According to r2SCAN on HSE06 geometries, a defect pair of silicon replacing zirconium and chlorine replacing oxygen in monoclinic ZrO2 (space group P2_1/c) (charge 0, spin 1/2, on the O site with 3 Zr at a mean 2.09 Å, about C1 symmetry, nucleus: Zr with 6 O at 2.11 to 2.30 Å and 1 Cl at 2.54 Å, with the most spin) (remark: hardly checked against measurements for such a metal; this charge is never the stable one; the orbital term is left out, and may be large; the isotropic part lacks core polarization; in a test radical the isotropic part was over 25% off the all-electron value) has an axial ⁹¹Zr hyperfine coupling b (A∥ = a + 2b) of -8.70 MHz.